Computed values

TaW5 (space group C2/m), (100) surface, 9.5 Å film; HSE12s; density of states within about 0.2 eV of the Fermi level: 0.593 states/eV per atom
Ni2YSb2 (space group No. 129); r2SCAN+rVV10; density of states within about 0.2 eV of the Fermi level: 0.393 states/eV per atom
Rb5ClI4 (space group Immm), (001) surface, 12.7 Å film; PET-OMat-S (machine-learned potential); surface energy: 0.16 J/m2
Al3Pd4Ti (space group No. 166), (11-20) slab, 6.5 Å slab; WC; density of states within about 0.2 eV of the Fermi level: 0.558 states/eV per atom
CrHf2B6 (space group No. 191), (10-10) slab, 18.4 Å slab; PBEsol+DMFT; calculated band gap: 0.00 eV
TiErGe, (001)-oriented film, roughly 8 Å in thickness, outermost Er sites occupied by La; r²SCAN (remark: doubtful); work function: 2.66 eV
Li2NiCu9 (space group P-3m1); r2SCAN+rVV10; density of states within about 0.4 eV of the Fermi level: 0.347 states/eV per atom; energy of mixing from LiCu3 and NiCu3 in the Pm-3m structure: -11.36 meV/atom
Pt8Ge (space group No. 139), (1 0 0) slab, 12.4 Å slab; HSE06; calculated band gap: 0.00 eV
Sn3Cu2 (space group No. 194), (0001) slab, 18.8 Å slab; BEEF-vdW; surface energy: 0.55 J/m2
FePd3 (space group R-3m), (11-20) surface, 8.2 Å film; HSE06 (remark: doubtful: the cells may be in different spin or electronic states, so their differences needn't come from the stated change); density of states within about 0.2 eV of the Fermi level: 0.324 states/eV per atom; spin polarisation near the Fermi level: -32.22 %; largest spin moment on one atom: 3.490 μB
Co2Ti2Y (space group No. 139), (1 0 0) slab, 16.4 Å slab; LDA (remark: doubtful: it includes the strain energy of another functional's geometry); surface energy: 2.04 J/m2
KAuSe (space group Cmcm), (010) surface, 12.2 Å film; r²SCAN; surface energy: 0.24 J/m2
InZn2AuLa (space group No. 119), (1 0 0) slab, 4.4 Å slab; r2SCAN+D4+SOC; calculated band gap: 0.00 eV
NbNi2Zn3 (space group P4/mmm), (101) surface, 10.9 Å film; r2SCAN-L (remark: doubtful: it includes the strain energy of another functional's geometry); surface energy: 1.91 J/m2
InZr4C2Se (space group No. 187), point defect V_Zr^× (site 1 of 2), 32-atom simulation cell; r2SCAN+SOC; density of states within about 0.4 eV of the Fermi level: 0.302 states/eV per atom
AlZn4Au3Ba2 (space group No. 115), point defect V_Al^×, 40 atoms per supercell, pure elements as reference; HSE06 (remark: doubtful: it includes the strain energy of another functional's geometry); formation energy: 0.70 eV
Ga2RhSc3 (space group No. 123), (1 1 0) slab, 9.3 Å slab; HSE06; calculated band gap: 0.00 eV
Ag2CdGeS4 (space group I-42m), (100) surface, 8.4 Å film; GGA-PBEsol; ionization energy: 5.88 eV
WSTe (space group No. 160), 2D form, 2-layer-thick film; LDA (remark: doubtful: the gap is so narrow that the bands may be crossed or inverted); calculated band gap: 0.13 eV
AuBa2P (space group No. 225), (1 1 0) slab, 16.5 Å slab; r2SCAN+D3(BJ)-ATM+SOC; electron affinity: 2.27 eV
TaTi2SiGe5 (space group No. 5); GGA-PBEsol; formation energy: -0.49 eV/atom
In2Ga2B2AsSb5 (space group No. 25); GGA-PBEsol; density of states within about 0.4 eV of the Fermi level: 0.069 states/eV per atom; energy of mixing from Ga2B4AsSb5 and Ga2In4AsSb5 in the Pmm2 structure: 45.64 meV/atom
ullmannite-type BiIrTe, (0 0 1) slab, 13.0 Å slab; GGA-PBEsol; ionization energy: 4.64 eV
Pt2TiZrSi2 (space group No. 115), point defect Ge_Si (site 2 of 2), on 1 of 8 sublattice sites; HSE06; substitution energy: 0.05 eV